Q: What does r²SCAN+rVV10 give for the reaction Si-O + HBr → Si-Br + H-O of one molecule with one Si-O bond in non-crystalline Hf2Si2O5N2 (mean over 3 typical bonds) (remark: this method missed its lab check on reaction energies; a learned potential made the glass; the search is unsure in glasses with a metal; many such bonds gave no path; at some sites the attacked bond doesn't fully break)?
A: The reaction energy (from the free gas and the empty glass, negative if favourable) is 0.94 eV.

Q: What does PBEsol give for the band of the antisymmetric N-C stretch of CH3 bonded to N (the highest in wavenumber of 3 such; one mode per cell) at the reacting site after the step HfCp(NMe2)3 → Hf(C5H5)(NMe2)2* + NMe2* on clean silicon (100) surface with p(2×2) dimer buckling (1.2 nm² cell) (remark: the product may have lower forms)?
A: The mean length of the stretching bonds is 1.447 Å.